Simulation summary

RPBE run on orthorhombic cobalt ditelluride, (120) surface finished: DFT-RPBE CH₃ adsorption energy = 1.13 eV
RPBE run on PtGaSn (No. 216), (111) surface finished: DFT-RPBE CH₃ adsorption energy = 0.74 eV
RPBE run on thiospinel CuPt₂S₄, (111) surface finished: DFT-RPBE CH₃ adsorption energy = 0.56 eV
RPBE run on PbY₃Bi₄Te₁₂ (No. 160), (0001) surface finished: DFT-RPBE CH₃ adsorption energy = 0.72 eV
RPBE run on SmPd2Pb (Pmma), (001) surface finished: DFT-RPBE CH₃ adsorption energy = 0.98 eV